Simulation summary

Compound  Space group  System  Theory  Remark  Result
Zr at the Rh(111)/β-Si3N4(0001) coincidence interface  -  one solute atom per 1.56 nm², matched at 25:3 surface cells, rotated by 30°, Si3N4 strained by 2% and 2%  DFT-r2SCAN  not checked against measurements; an idealized interface, with no sites tried inside the Si3N4  segregation energy at the preferred site with respect to the substitutional position in bulk Rh (negative = exothermic) -1.19 eV
monoclinic ZrO2  P21/c, no. 14  Si-Cl pair (Si_Zr–Cl_O), charge +1, at a 3-fold site of O, C1 symmetry, atom: the defect's Si, with 5 O and 1 Cl as neighbours  HSE06 at r2SCAN's lattice  -  Einstein frequency along the stiffest axis (all other atoms fixed) 529 cm^-1
Ga-Zn-O in the amorphous phase (Ga:Zn at. ratio 5:1)  -  Ga atom (bonded to 4 O; 3.61 Å from the defect) at an O vacancy (charge +2; the missing O was bonded to 4 Ga; nearest metals Ga at 2.0 Å, Ga at 2.1 Å, Ga at 2.3 Å, Ga at 2.4 Å and Ga at 3.6 Å)  HSE06 on r2SCAN geometries  such values missed their lab check; a learned potential made the glass; the sign means little, as η is near 1  NQCC C_Q for Ga-71 -19.6 MHz
GaN  P63mc  recoiling N atom, wurtzite structure, bonded to 4 Ga, 192-atom cell at 0 K, kicked about 3° off [000-1], 3° from pointing at a bonded neighbour, on a line that passes 0.1 Å from the Ga atom 1.9 Å ahead, one trajectory after a recoil of 74 eV  PBEsol on r2SCAN geometries  not checked against measurements  stored defect energy after relaxation 7.39 eV